First-principles data

* K5AmO6 in C2/m: HSE06 hybrid DFT theoretical smallest direct gap 2.12 eV